{"formula": "(010)-oriented TiCo surface", "sg": "Pnma", "case": "6.1 Å thick", "xc": "DFT (PBEsol)", "vacuum work function [eV]": 4.51}
{"formula": "(11-20)-oriented NiB4 surface", "sg": "R-3m", "case": "10.1 Å thick", "xc": "HSE12s", "vacuum work function [eV]": 5.16}